Simulation summary

[DFT (r2SCAN)] Hg2CdSeS2 (Cmc2_1), neutral mercury monovacancy (VHg), under mercury-rich conditions: formation energy = 2.38 eV
[hybrid DFT (HSE06)] Ag16In7B8AsS32 (I-4): volume = 20.3 Å³ per atom
[the study of adsorption in BEEF-vdW (on RPBE's structures)] ScRhGe (P-62m), (11-21) surface: spread of the adsorption energy of C over BEEF-vdW's ensemble = 0.35 eV, spread of the adsorption energy of CH3 over BEEF-vdW's ensemble = 0.13 eV, spread of the adsorption energy of C less that of CH3 over BEEF-vdW's ensemble = 0.35 eV
[BEEF-vdW] VTe2 (C2/m), compare: structure (remark: relaxed again to a c axis 7% longer than its try's): formation energy in BEEF-vdW = -0.287 eV per atom, spread of the formation energy over BEEF-vdW's ensemble = 0.153 eV per atom, spread of the energy above the lower structure in its try's report = 99 meV per atom, share of the ensemble in which it lies below the lower structure in its try's report = 50 %
[DFT (r2SCAN)] SrNi10Bi6 (Pnma): volume = 18.8 Å³ per atom
[hybrid DFT (HSE06)] RaSi4O9 (P321): calculated band gap = 6.26 eV
[DFT (r2SCAN)] CaWO4 (C2/c): bulk modulus = 93 GPa; vs lab value: CaWO4 (tetragonal, I41/a): bulk modulus 77.28 GPa (295 K, adiabatic, Hill average of single-crystal elastic constants)
[DFT (r2SCAN)] LiRh3Zn4(100) slab (I4/mmm): surface energy = 1.60 J/m²